DFT results

HfNi₂Ru₄Zn (space group Amm2) / GGA-PBEsol / bulk modulus 228 GPa